{"compound": "ordered HgSe₀.₅S₀.₂₅Te₀.₂₅", "space_group": "Amm2", "method": "HSE12s", "ΔE_mix vs. Amm2 Hg₄S₃Te and Amm2 Hg₄Se₃Te [meV per atom]": 4.949}